Calculated properties

crystal, system, functional, remark, nearest-neighbour Si_ads–Mo_surf distance [Å], nearest-neighbour distance from adsorbate Si to surface Si [Å], intra-adsorbate Si–H bond length [Å]
SiH adsorbed on Si-terminated Mo3Si(110) precovered with 17.7 F per nm², 1.35 nm² cell, rev-vdW-DF2, "the surface itself rearranges; the layer rearranges into a higher form than its reference, and a lower one may exist; an adsorbed state may be short-lived", 2.36, 2.60, 1.49